{"formula": "cubic barium zirconium oxide", "xc": "DFT-r2SCAN", "unit-cell edge length a [angstrom]": 4.205, "experiment": "a = 4.199 Å (cubic perovskite)"}
{"formula": "RbLiTeCl6(11-20) slab", "sg": "P312", "case": "6.6 Å thick film", "xc": "HSE12s", "conduction band minimum below the vacuum level [eV]": 4.65}
{"formula": "A15 Nb3Pt", "sg": "Pm-3n", "case": "Gd_Nb, substitution level 1/24", "xc": "PBEsol+U", "mean density of states in a window of roughly ±0.4 eV centred on E_F [states/eV per atom]": 1.025, "electron spin polarization in an energy window around E_F [%]": 0.35, "total spin magnetic moment of the cell [μ_B]": 7.025, "largest on-site spin moment [μ_B]": 6.936}
{"formula": "Hf2TiRh3", "sg": "P4/mmm", "case": "(110) surface, 8.7 Å film", "xc": "optB88-vdW", "workfunction [eV]": 4.33}
{"formula": "Ir2In3(0001) slab", "sg": "P-3m1", "case": "22.0 Å thick film", "xc": "DFT (LDA)", "workfunction [eV]": 4.39}
{"formula": "BeHg2S3", "sg": "Cmc21", "xc": "DFT-r2SCAN", "K_0 [GPa]": 70}
{"formula": "IrPt(001) slab", "sg": "I41/amd", "case": "3.9 Å thick film", "xc": "DFT-PBEsol", "remark": "doubtful", "mean density of states in a window of roughly ±0.2 eV centred on E_F [states/eV per atom]": 1.530}
{"formula": "Ba2Mg6Ga3", "sg": "P31m", "case": "Pb_Ga, substitution level 1/9", "xc": "SCAN", "mean density of states in a window of roughly ±0.4 eV centred on E_F [states/eV per atom]": 0.611}
{"formula": "BaMgAg(001) slab", "sg": "Pnma", "case": "4.5 Å thick film", "xc": "DFT-PBEsol", "mean density of states in a window of roughly ±0.2 eV centred on E_F [states/eV per atom]": 0.866}
{"formula": "CaSn4Se5", "sg": "Immm", "case": "V_Se^{0} (site 1 of 3), periodic cell with 30 atoms", "xc": "DFT-r2SCAN", "average outward movement of the atoms coordinating the defect site [angstrom]": -0.095, "maximum host-atom displacement [angstrom]": 0.205}
{"formula": "Fe2Ni(001) slab", "sg": "Cmcm", "case": "5.1 Å thick film", "xc": "DFT-PBEsol", "workfunction [eV]": 4.54}
{"formula": "SrPt2B", "sg": "P3212", "case": "Ga_B, substitution level 1/9", "xc": "mBEEF", "mean density of states in a window of roughly ±0.4 eV centred on E_F [states/eV per atom]": 0.350}